With MACE-MPA-0 (machine-learned potential), we obtain for Ba1 I6 K2 Sn1 (R3) an elastic constant C44 of 5.52 GPa, a Poisson's ratio (Hill average) of 0.361, a longitudinal speed of sound in a polycrystal of 2.310 km/s, a transverse speed of sound in a polycrystal of 1.078 km/s and an elastic Debye temperature of 97.72 K.
With PET-MAD-S 1.6 (machine-learned potential), we obtain for Al2 B1 Ga1 N4 (I-42m) an elastic constant C44 of 206.3 GPa, a Poisson's ratio (Hill average) of 0.225, a Vickers hardness (empirical estimate) of 22.76 GPa, a longitudinal speed of sound in a polycrystal of 10.01 km/s, a transverse speed of sound in a polycrystal of 5.962 km/s and an elastic Debye temperature of 933.5 K.
Calculations on B4 Ca1 Ti1 (P6/mmm) with SevenNet-0 (machine-learned potential) yield an elastic constant C44 of 107.2 GPa, a Poisson's ratio (Hill average) of 0.287, a longitudinal speed of sound in a polycrystal of 10.82 km/s, a transverse speed of sound in a polycrystal of 5.909 km/s and an elastic Debye temperature of 903.4 K.
With MACE-MPA-0 (machine-learned potential), we obtain for TaIrCoNi (I-4m2) an elastic constant C44 of 126.4 GPa, a Poisson's ratio (Hill average) of 0.312, a longitudinal speed of sound in a polycrystal of 5.044 km/s, a transverse speed of sound in a polycrystal of 2.635 km/s and an elastic Debye temperature of 369.5 K.
Calculations on Cd1 Pb4 S3 Se2 (I4mm) with GGA-PBEsol yield an elastic constant C44 of 12.02 GPa, a Poisson's ratio (Hill average) of 0.302, a longitudinal speed of sound in a polycrystal of 3.422 km/s, a transverse speed of sound in a polycrystal of 1.823 km/s and an elastic Debye temperature of 205.6 K.
Calculations on HfWC (P31m) with PET-OMAD-S (machine-learned potential) yield an elastic constant C44 of 140.8 GPa, a Poisson's ratio (Hill average) of 0.271, a longitudinal speed of sound in a polycrystal of 5.276 km/s, a transverse speed of sound in a polycrystal of 2.955 km/s and an elastic Debye temperature of 408.2 K.
With HSE, we obtain for Ba1 Lu2 O4 (Fd-3m) an elastic constant C44 of 53.16 GPa, a Poisson's ratio (Hill average) of 0.356, a longitudinal speed of sound in a polycrystal of 4.653 km/s, a transverse speed of sound in a polycrystal of 2.200 km/s and an elastic Debye temperature of 287.7 K.
Calculations on As1 In4 P2 Sb1 (P3m1) with GGA-PBEsol yield an elastic constant C44 of 20.94 GPa, a Poisson's ratio (Hill average) of 0.305, a Vickers hardness (empirical estimate) of 3.746 GPa, a longitudinal speed of sound in a polycrystal of 4.098 km/s, a transverse speed of sound in a polycrystal of 2.169 km/s and an elastic Debye temperature of 237.0 K.
With PET-OMAD-S (machine-learned potential), we obtain for Ca1 Ge1 In1 (P3m1) an elastic constant C44 of 23.46 GPa, a Poisson's ratio (Hill average) of 0.280, a longitudinal speed of sound in a polycrystal of 3.510 km/s, a transverse speed of sound in a polycrystal of 1.940 km/s and an elastic Debye temperature of 219.4 K.
Calculations on Au1 Na1 S2 (P4/mbm) with BEEF-vdW yield an elastic constant C44 of -4.50 GPa.
With PET-MAD-S 1.6 (machine-learned potential), we obtain for Al1 Ti1 Zr2 (I4/mmm) an elastic constant C44 of 57.81 GPa, a Poisson's ratio (Hill average) of 0.292, a longitudinal speed of sound in a polycrystal of 5.302 km/s, a transverse speed of sound in a polycrystal of 2.876 km/s and an elastic Debye temperature of 353.8 K.
With MACE-MPA-0 (machine-learned potential), we obtain for Mg1 N4 Si1 Y2 (I-42m) an elastic constant C44 of 45.40 GPa, a Poisson's ratio (Hill average) of 0.356, a longitudinal speed of sound in a polycrystal of 6.405 km/s, a transverse speed of sound in a polycrystal of 3.031 km/s and an elastic Debye temperature of 416.3 K.
With PET-OMat-S+D3(BJ) (machine-learned potential), we obtain for Ga2 Mg2 S2 Se3 (P-3m1) an elastic constant C44 of 13.17 GPa and a Poisson's ratio (Hill average) of 0.268.
Calculations on Al5 Ru3 (P4mm) with PET-OMat-S (machine-learned potential) yield an elastic constant C44 of 15.02 GPa, a Poisson's ratio (Hill average) of 0.372, a longitudinal speed of sound in a polycrystal of 5.322 km/s, a transverse speed of sound in a polycrystal of 2.406 km/s and an elastic Debye temperature of 328.1 K.
With MACE-MPA-0 (machine-learned potential), we obtain for CuInSiTe4 (I-4) an elastic constant C44 of 20.53 GPa, a Poisson's ratio (Hill average) of 0.280, a longitudinal speed of sound in a polycrystal of 2.966 km/s, a transverse speed of sound in a polycrystal of 1.639 km/s and an elastic Debye temperature of 170.8 K.
With PET-OMat-S (machine-learned potential), we obtain for ZrTiAs2 (R-3m) an elastic constant C44 of 80.82 GPa, a Poisson's ratio (Hill average) of 0.318, a longitudinal speed of sound in a polycrystal of 5.330 km/s, a transverse speed of sound in a polycrystal of 2.755 km/s and an elastic Debye temperature of 344.3 K.
With PET-OMat-S (machine-learned potential), we obtain for Nb1 Ta1 V1 (P3m1) an elastic constant C44 of 28.39 GPa, a Poisson's ratio (Hill average) of 0.449, a longitudinal speed of sound in a polycrystal of 4.283 km/s, a transverse speed of sound in a polycrystal of 1.301 km/s and an elastic Debye temperature of 172.2 K.
With PET-MAD-S 1.6 (machine-learned potential), we obtain for C2 In1 Mg1 Ti4 (P-6m2) an elastic constant C44 of 62.62 GPa and a Poisson's ratio (Hill average) of 0.213.
With rVV10, we obtain for In4TeSeS2 (R3m) an elastic constant C44 of 8.94 GPa and a Poisson's ratio (Hill average) of 0.298.
With MACE-MPA-0 (machine-learned potential), we obtain for Li3VS3Se (R3m) an elastic constant C44 of 10.61 GPa, a Poisson's ratio (Hill average) of 0.246, a longitudinal speed of sound in a polycrystal of 3.537 km/s, a transverse speed of sound in a polycrystal of 2.051 km/s and an elastic Debye temperature of 222.2 K.
Calculations on ordered Rb1.5K0.5O (P-4m2) with PET-OMat-S (machine-learned potential) yield an elastic constant C44 of 5.55 GPa, a Poisson's ratio (Hill average) of 0.305, a longitudinal speed of sound in a polycrystal of 3.475 km/s, a transverse speed of sound in a polycrystal of 1.839 km/s and an elastic Debye temperature of 206.4 K.
Calculations on Hg2 S5 Se1 Zn4 (R3m) with PET-OMat-S (machine-learned potential) yield an elastic constant C44 of 22.88 GPa, a Poisson's ratio (Hill average) of 0.315, a longitudinal speed of sound in a polycrystal of 4.102 km/s, a transverse speed of sound in a polycrystal of 2.134 km/s and an elastic Debye temperature of 250.3 K.
With GGA-PBEsol, we obtain for As1 Te2 Tl1 (R3m) an elastic constant C44 of 23.72 GPa, a Poisson's ratio (Hill average) of 0.284, a longitudinal speed of sound in a polycrystal of 2.946 km/s, a transverse speed of sound in a polycrystal of 1.618 km/s and an elastic Debye temperature of 173.6 K.
Calculations on Cd1 Cs1 O4 Rb1 Zr1 (I-4) with LDA yield an elastic constant C44 of 13.45 GPa, a highest zone-centre vibration of the computed cell of 749.7 cm⁻¹, a Poisson's ratio (Hill average) of 0.405, a longitudinal speed of sound in a polycrystal of 3.342 km/s, a transverse speed of sound in a polycrystal of 1.333 km/s and an elastic Debye temperature of 165.2 K.
Calculations on Al2 As2 Ga1 Sb1 (I-4m2) with PET-MAD-S 1.6 (machine-learned potential) yield an elastic constant C44 of 45.22 GPa, a Poisson's ratio (Hill average) of 0.260, a Vickers hardness (empirical estimate) of 5.269 GPa, a longitudinal speed of sound in a polycrystal of 4.960 km/s, a transverse speed of sound in a polycrystal of 2.824 km/s and an elastic Debye temperature of 319.6 K.
Calculations on Ca1 Ga1 Zn1 (P6_3/mmc) with PET-OMAD-S (machine-learned potential) yield an elastic constant C44 of 34.85 GPa, a Poisson's ratio (Hill average) of 0.174, a longitudinal speed of sound in a polycrystal of 4.541 km/s, a transverse speed of sound in a polycrystal of 2.852 km/s and an elastic Debye temperature of 342.3 K.
With SevenNet-0 (machine-learned potential), we obtain for LiAcPH (P4/nmm) an elastic constant C44 of 46.13 GPa, a Poisson's ratio (Hill average) of 0.287, a longitudinal speed of sound in a polycrystal of 4.024 km/s, a transverse speed of sound in a polycrystal of 2.199 km/s and an elastic Debye temperature of 278.2 K.
Calculations on Hg7 S2 Se2 Te3 (R3m) with PET-OMat-S (machine-learned potential) yield an elastic constant C44 of 11.99 GPa, a Poisson's ratio (Hill average) of 0.337, a longitudinal speed of sound in a polycrystal of 2.760 km/s, a transverse speed of sound in a polycrystal of 1.370 km/s and an elastic Debye temperature of 143.8 K.
With PET-MAD-S 1.6 (machine-learned potential), we obtain for K1 Mg4 P3 (R-3m) an elastic constant C44 of 26.98 GPa, a Poisson's ratio (Hill average) of 0.208, a longitudinal speed of sound in a polycrystal of 6.085 km/s, a transverse speed of sound in a polycrystal of 3.696 km/s and an elastic Debye temperature of 426.1 K.
Calculations on Cd6 Hg1 Se3 Te4 (R3m) with Stillinger-Weber (force field) yield an elastic constant C44 of 20.42 GPa, a Poisson's ratio (Hill average) of 0.293, a longitudinal speed of sound in a polycrystal of 3.523 km/s, a transverse speed of sound in a polycrystal of 1.906 km/s and an elastic Debye temperature of 201.2 K.
Calculations on RbScCdF6 (P312) with PET-MAD-S 1.6 (machine-learned potential) yield an elastic constant C44 of 13.97 GPa, a Poisson's ratio (Hill average) of 0.326, a longitudinal speed of sound in a polycrystal of 3.681 km/s, a transverse speed of sound in a polycrystal of 1.869 km/s and an elastic Debye temperature of 234.7 K.
With MACE-MPA-0+D3(BJ) (machine-learned potential), we obtain for B1 Ga1 Li2 S4 (I-4) an elastic constant C44 of 43.80 GPa, a Poisson's ratio (Hill average) of 0.311, a longitudinal speed of sound in a polycrystal of 6.053 km/s, a transverse speed of sound in a polycrystal of 3.170 km/s and an elastic Debye temperature of 411.5 K.